Calculated properties

Formula & Symmetry & Functional & Result \\
\hline
La3 N8 Ta3(111) slab & Pc & r²SCAN & surface formation energy 1.39 J m-2 \\
As1 Mo3 & I-42m & r²SCAN & computed band gap 0.00 eV \\